Computed values

* Sc3Co2Al4 (#174), antiferromagnetic order between adjacent (0001) planes: TPSS (remark: doubtful: it includes the strain energy of another functional's geometry) E − E(FM start) -1.38 meV per Co atom
* AgPd2Zn (#225): HSEsol computed electronic band gap 0.00 eV
* chalcopyrite silver aluminium diselenide, +1% biaxial strain in (001), no Poisson relaxation: HSE06 hybrid DFT average nearest-neighbor distance 2.481 angstrom, shortest Ag–neighbor distance in the first coordination shell 2.698 angstrom, longest Ag bond length in the first coordination shell 2.698 angstrom
* TiOsFeAl (F-43m), +3.6% biaxial strain in the (001) plane, other dimensions held: DFT-LDA net magnetization 0.20 μ_B/atom
* ordered SnS1.25Te0.75 (#156), -1% uniaxial deformation along [1-100]: rev-vdW-DF2 volume 26.1 Å³/atom
* La4AsS7 (#115): SG4 E_form -1.77 eV atom⁻¹
* Ti6In2N (P-3m1), at 1.5 GPa: DFT (PBEsol) density of electronic states g(E) within roughly 0.2 eV on either side of the Fermi level 1.198 states/eV per atom
* Hf4TaC5 (#87): r2SCAN meta-GGA E_form -1.09 eV atom⁻¹
* Cd2Ge3O8 (#12), +1.2% uniaxial deformation along [100]: DFT (PBEsol) strain-induced change in total energy 0.750 meV atom⁻¹, σ_uniaxial (tensile > 0) 1.862 GPa
* americium(IV) oxide (#136): PBEsol+SOC largest atomic spin magnetic moment 4.825 Bohr magnetons, maximum absolute m_orb over all atomic sites 1.222 Bohr magnetons, total energy relative to the CaF₂-type structure 126.7 meV atom⁻¹
* SnGe2STe2 (P-3m1): PET-OMat-S (machine-learned potential) volume 26.4 Å³/atom
* Ti3SiB (Cmcm): SevenNet-l3i5 (machine-learned potential) (remark: without LO-TO splitting) highest-frequency Γ mode without LO–TO splitting 633 cm^-1